Calculated properties

Crystal & Space group & Case & Functional & Isotropic on-site force constant of Li [eV/Å²] \\
\hline
MgO & Fm$\bar{3}$m, #225 & lithium interstitial defect, charge state +1 & DFT-PBEsol & 13.9 \\